DFT results

compound; space group; method; result
Ca2NiSi; R3m; r2SCAN+rVV10; product of resistivity and electron mean free path along the least favourable axis 37.7 ×10⁻¹⁶ Ω m²
Ba2SrGe2; C2/c; r2SCAN; product of resistivity and electron mean free path along the least favourable axis 969 ×10⁻¹⁶ Ω m²
Mo8Fe; I4/mmm; r2SCAN; product of resistivity and electron mean free path along the least favourable axis 17.5 ×10⁻¹⁶ Ω m²
HfMnGe; I4/mmm; r2SCAN; product of resistivity and electron mean free path along the least favourable axis 30.1 ×10⁻¹⁶ Ω m²
Hf4Zn3In; Pmmm; r2SCAN; product of resistivity and electron mean free path along the least favourable axis 21.2 ×10⁻¹⁶ Ω m²
La3Ni2Si3; Cmcm; r2SCAN; product of resistivity and electron mean free path along the least favourable axis 37.2 ×10⁻¹⁶ Ω m²
Ba2Mg5Zn12; R-3m; r2SCAN; product of resistivity and electron mean free path along the least favourable axis 26.5 ×10⁻¹⁶ Ω m²
Na2MnTe3; C2/m; r2SCAN+rVV10; "product of resistivity and electron mean free path along the least favourable axis 191 ×10⁻¹⁶ Ω m²; current spin polarization 100 %"
LaY3; Cmcm; r2SCAN; "product of resistivity and electron mean free path along the least favourable axis 36.3 ×10⁻¹⁶ Ω m²; current spin polarization -21 %"
Ni3Pt; Pmm2; r2SCAN; "product of resistivity and electron mean free path along the least favourable axis 8.22 ×10⁻¹⁶ Ω m²; current spin polarization 36 %"
Y3Al2Sn4; C2/m; r2SCAN; product of resistivity and electron mean free path along the least favourable axis 33.4 ×10⁻¹⁶ Ω m²
ZrZn3; P63/mmc; r2SCAN; product of resistivity and electron mean free path along the least favourable axis 15.8 ×10⁻¹⁶ Ω m²
Pd4PtBi2; C2/m; r2SCAN; product of resistivity and electron mean free path along the least favourable axis 29.0 ×10⁻¹⁶ Ω m²
Ta4Nb3Re; P4/mmm; r2SCAN; product of resistivity and electron mean free path along the least favourable axis 11.9 ×10⁻¹⁶ Ω m²
La2Mg4RuPd; Amm2; r2SCAN; product of resistivity and electron mean free path along the least favourable axis 47.7 ×10⁻¹⁶ Ω m²
Y3FeC3; Cmcm; r2SCAN; product of resistivity and electron mean free path along the least favourable axis 49.7 ×10⁻¹⁶ Ω m²
Ta5W4Mn; P4/mmm; r2SCAN; product of resistivity and electron mean free path along the least favourable axis 13.5 ×10⁻¹⁶ Ω m²
BaY(BO3)2; R-3; r2SCAN; "product of resistivity and electron mean free path along the least favourable axis 123 ×10⁻¹⁶ Ω m²; current spin polarization -100 %"
V4NiPt5; P4/mmm; r2SCAN; "product of resistivity and electron mean free path along the least favourable axis 22.5 ×10⁻¹⁶ Ω m²; current spin polarization 6 %"
PtSnSb; P21/c; r2SCAN; product of resistivity and electron mean free path along the least favourable axis 37.6 ×10⁻¹⁶ Ω m²
Sr2PdPtBi4; Amm2; r2SCAN+rVV10; product of resistivity and electron mean free path along the least favourable axis 57.2 ×10⁻¹⁶ Ω m²
La2YIn; P4/mmm; r2SCAN; product of resistivity and electron mean free path along the least favourable axis 18.6 ×10⁻¹⁶ Ω m²
Sr2Cu6P3; P-62m; r2SCAN; product of resistivity and electron mean free path along the least favourable axis 234 ×10⁻¹⁶ Ω m²
Ca2PdIn3; P63/mmc; r2SCAN; product of resistivity and electron mean free path along the least favourable axis 20.9 ×10⁻¹⁶ Ω m²